Computed values

[HSE] HfSiO4, S migration by the vacancy mechanism, zircon-type, on O's site, paired with a vacancy of O, charge +2 (remark: this method missed its lab check): three-dimensional diffusion barrier = 2.51 eV
[r²SCAN] hafnium dioxide, silicon interstitial migration, monoclinic, net charge +4 (remark: this method missed its lab check): migration energy within the (1 0 0) plane = 2.44 eV